First-principles data

reduced-density amorphous InGaZnO$_4$ (ρ = 5.24 g cm⁻³), Ga atom (bonded to 4 O; 3.21 Å from the defect) at an O vacancy holding two H (charge +2; as one H on metal and a hydroxyl; the missing O was bonded to 2 Ga and 2 Zn; nearest metals Ga at 1.8 Å, Ga at 1.9 Å, Zn at 2.6 Å, Zn at 3.4 Å and Zn at 3.6 Å)
functional: LAK on r²SCAN geometries
remark: such values missed their lab check; a learned potential made the glass; includes a lasting rearrangement of the glass
⁷¹Ga quadrupolar coupling constant C_Q: 17.1 MHz

a-In–Ga–Zn–O with cation ratio In:Ga:Zn = 4:1:1, Ga atom (bonded to 4 O; to 5 O without the defect; 2.38 Å from the defect) at an O vacancy holding two H (charge +2; as one H on metal and a hydroxyl; the missing O was bonded to 3 In and 1 Ga; nearest metals In at 2.2 Å, In at 2.2 Å, In at 2.3 Å, Ga at 2.4 Å and In at 3.1 Å)
functional: LAK on r²SCAN geometries
remark: such values missed their lab check; a learned potential made the glass; the sign means little, as η is near 1
⁷¹Ga quadrupolar coupling constant C_Q: 13.1 MHz

a-In–Ga–Zn–O with cation ratio In:Ga:Zn = 1:3:2, Ga atom (bonded to 4 O at 1.81 to 1.91 Å), non-defective cell, melt-quench realization 1
functional: r²SCAN with semicore states
remark: such values missed their lab check; a learned potential made the glass
⁷¹Ga quadrupolar coupling constant C_Q: -24.1 MHz

a-In–Ga–Zn–O with cation ratio In:Ga:Zn = 2:3:1, Ga atom (bonded to 4 O at 1.79 to 1.88 Å) (the lower in coupling of 2 such), non-defective cell, melt-quench realization 2
functional: HSE06 on r²SCAN geometries
remark: such values missed their lab check; a learned potential made the glass
⁷¹Ga quadrupolar coupling constant C_Q: -24.3 MHz

a-In–Ga–Zn–O with cation ratio In:Ga:Zn = 2:1:2, Ga atom (with a share of the trapped electrons; neighbours O at 1.85, 1.90 and 1.94 Å; nearest metal Ga at 2.54 Å; 1.61 Å from the defect) at an O vacancy (charge 0; the missing O was bonded to 1 In and 2 Ga; nearest metals Ga at 1.6 Å, Ga at 1.6 Å, In at 2.7 Å, Ga at 3.2 Å and Zn at 3.3 Å)
functional: r2SCAN
remark: such values missed their lab check; a learned potential made the glass
⁷¹Ga quadrupolar coupling constant C_Q: -20.2 MHz
EFG asymmetry parameter η: 0.64

non-crystalline Ga$_2$O$_3$, Ga atom (bonded to 4 O at 1.78 to 1.87 Å), non-defective cell, melt-quench realization 4
functional: r²SCAN with semicore states
remark: such values missed their lab check; a learned potential made the glass
⁷¹Ga quadrupolar coupling constant C_Q: -20.8 MHz